First-principles data

formula & space group & system & theory & remark & result \\
\hline
tetragonal HfGeSe & P4/nmm & (100) surface, d$_{slab}$ = 7.4 Å & r2SCAN & - & electron affinity 4.50 eV \\
monoclinic VCo$_{5}$ & C2/m & - & PBEsol & doubtful & magnetic moment 0.78 μ_B/atom \\